Calculated properties

When a Zn_{Ga} center (site 3 of 4) in Ga2AsSb in Pmn2_1, orthorhombic (1 out of 16) is calculated with PET-OMAD-S (machine-learned potential), the substitution energy is 0.42 eV.
When a Ti_{Hf} center in Be2Hf intermetallic in P6/mmm, hexagonal (1 out of 12) is calculated with hybrid DFT (HSE06), the substitution energy is 0.25 eV.
When an As_{Te} center in beryllium zinc telluride (Be3ZnTe4) in P-43m, cubic (1 out of 32) is calculated with PBEsol+D3(BJ) (remark: doubtful: it includes the strain energy of another functional's geometry), the substitution energy is 1.07 eV.
When an As_{Cr} center in C15 NbCr2 in Fd-3m, cubic (1 out of 16) is calculated with r2SCAN+rVV10 (remark: doubtful: it includes the strain energy of another functional's geometry), the substitution energy is -1.74 eV.
We ran WC on a Zr_{Ti} center in TiAl7 intermetallic in P2/m, monoclinic (1 out of 4) (remark: doubtful: it includes the strain energy of another functional's geometry) and found that its substitution energy is -0.05 eV.
When a Ga_{Al} center (8-fold site) in HfNi4Al3 intermetallic in R-3m, rhombohedral (1 out of 12) is calculated with DFT (r2SCAN), the substitution energy is 0.66 eV.
When Au substituting for Ge (site 1 of 2) in Ge in P43212 (1 in 48) is calculated with DFT (r2SCAN), the substitution energy is 1.23 eV.
When Nb substituting for Hf in HfTiNiSi2 in I-4m2 (1 in 5) is calculated with optB86b-vdW (remark: doubtful: it includes the strain energy of another functional's geometry), the substitution energy is 0.75 eV.
When a Zn_{Ga} center in BiGaTeO6 in P312, trigonal (1 out of 6) is calculated with DFT (PBEsol), the substitution energy is 2.69 eV.
We ran SG4 on an Al_{In} center in Mg2NbRh4In intermetallic in P4/mmm, tetragonal (1 out of 4) and found that its substitution energy is -0.91 eV.
We ran TM on Ni substituting for Co in HfCoSi in P4/nmm (1 in 8) (remark: doubtful: it includes the strain energy of another functional's geometry) and found that its substitution energy is 0.02 eV.
When I substituting for Te (next to 4 Ge and 2 Sn) in Sn3Ge3Se4Te2 in Cm (1 in 6) is calculated with BLYP (remark: doubtful: it includes the strain energy of another functional's geometry), the substitution energy is 0.57 eV.
We ran hybrid DFT (HSE06) on a Mn_{Si} center in wadsleyite (Mg2SiO4) (1 out of 8) and found that its substitution energy is 5.20 eV.
When Pb substituting for Sn in HfZr2SnSe8 in P-3m1 (1 in 4) is calculated with MACE-MPA-0 (machine-learned potential) (remark: doubtful: it includes the strain energy of another functional's geometry), the substitution energy is 1.10 eV.
We ran hybrid DFT (HSE06) on K substituting for Ba (site 1 of 2) in Ba3LaTe4 in Cmmm (1 in 12) and found that its substitution energy is 0.67 eV.
We ran PET-OMat-S (machine-learned potential) on a Hf_{Sc} center in scandium zirconium nitride (Sc2ZrN2) in R-3m, rhombohedral (1 out of 14) and found that its substitution energy is 0.26 eV.
When a Bi_{Sr} center in barium strontium scandium oxide (BaSr2Sc2O6) in I4/mmm, tetragonal (1 out of 6) is calculated with hybrid DFT (HSE06) (remark: doubtful: it includes the strain energy of another functional's geometry), the substitution energy is 5.59 eV.
When Te substituting for P in MnFe4B2P in Fmmm (1 in 4) is calculated with DFT (r2SCAN) (remark: doubtful), the substitution energy is 3.55 eV.
When an Y_{Ti} center in γ-CuTi-type TiAg (1 out of 16) is calculated with hybrid DFT (HSE06) (remark: doubtful: it includes the strain energy of another functional's geometry), the substitution energy is 0.86 eV.
We ran hybrid DFT (HSE06) on a Lu_{Mo} center in tetragonal BaMoO4 (1 out of 4) and found that its substitution energy is 5.21 eV.
We ran SevenNet-0 (machine-learned potential) on a Ta_{V} center in vanadium telluride (V3Te) in Pm-3n, cubic (1 out of 24) and found that its substitution energy is 0.19 eV.
When a Nb_{Ta} center in TaSn3S7Se in P3m1, trigonal (1 out of 4) is calculated with r2SCAN+D3(BJ), the substitution energy is -0.07 eV.
When a Mo_{Si} center in eulytine (Bi4Si3O12) (1 out of 6) is calculated with DFT (PBEsol), the substitution energy is 4.89 eV.
When Bi substituting for Si (next to 6 Ni, 1 Ru and 6 Si) in RuNi3Si4 in R3 (1 in 16) is calculated with r2SCAN+SOC (remark: doubtful: it includes the strain energy of another functional's geometry), the substitution energy is 3.86 eV.
We ran DFT (PBEsol) on an Al_{Si} center (site 5 of 6) in Si3GeSn2 in P3m1, trigonal (1 out of 18) and found that its substitution energy is 0.33 eV.
When I substituting for Se (next to 3 Cd and 1 Zn) in Cd3Zn5S5Se3 in Pm (1 in 6) is calculated with hybrid DFT (HSE06) (remark: doubtful: it includes the strain energy of another functional's geometry), the substitution energy is 2.09 eV.
We ran DFT (r2SCAN) on a Zn_{Si} center (8-fold site) in calcium nickel silicide (CaNi4Si6) in I-42m, tetragonal (1 out of 18) and found that its substitution energy is -0.37 eV.
We ran SevenNet-l3i5 (machine-learned potential) on Mo substituting for Nb in NbRu2Al in Fm-3m (1 in 8) and found that its substitution energy is 0.71 eV.
When P substituting for Se (site 3 of 3) in ZrSn2Se6 in P-3m1 (1 in 24) is calculated with r2SCAN+D3(BJ), the substitution energy is 2.06 eV.
We ran DFT (PBEsol) on a Cd_{In} center in lithium copper indium selenide (LiCuIn2Se4) in I-42m, tetragonal (1 out of 8) and found that its substitution energy is 0.64 eV.
We ran AM05 on a W_{Cr} center (site 1 of 2) in chromium carbide (Cr3C2) in Cmcm, orthorhombic (1 out of 18) (remark: doubtful: it includes the strain energy of another functional's geometry) and found that its substitution energy is 0.87 eV.
We ran PET-MAD-S 1.6 (machine-learned potential) on a Na_{Ca} center (site 2 of 2) in calcium scandium silver telluride (Ca2ScAgTe4) in P2/m, monoclinic (1 out of 8) and found that its substitution energy is 1.71 eV.